{"formula": "the reaction CH2CO* → CH2C* + O* on Ru(0001)", "xc": "r2SCAN+rVV10//rev-vdW-DF2", "remark": "the same calculation in rev-vdW-DF2 missed its lab check", "energy barrier for the surface reaction from the adsorbed initial state [eV]": 1.10, "apparent activation energy relative to the gas-phase reactant [eV]": -1.25}
{"formula": "the reaction N2H4* → 2 NH2* on Mo(321)", "xc": "RPBE//rev-vdW-DF2", "energy barrier for the surface reaction from the adsorbed initial state [eV]": 0.12, "apparent activation energy relative to the gas-phase reactant [eV]": -1.02}
{"formula": "the reaction HCN* → CN* + H* on Rh(111)", "xc": "r2SCAN+rVV10//rev-vdW-DF2", "remark": "the same calculation in rev-vdW-DF2 missed its lab check; the slab's lower magnetic state isn't used", "energy barrier for the surface reaction from the adsorbed initial state [eV]": 0.76, "apparent activation energy relative to the gas-phase reactant [eV]": -1.03}